DFT results

crystal  symmetry  functional  result
triclinic Zn3Bi4Sb2(10-1) surface  P-1  r2SCAN+rVV10  vacuum work function 4.02 eV
rhombohedral Ge38BiSb7I8  R3  HSEsol  calculated minimum direct band gap 1.75 eV; calculated band-gap energy (incl. SOC) 1.50 eV; ρ_calc 6.32 g cm⁻³; formation energy ΔEcp relative to the most competing phases 11 meV/atom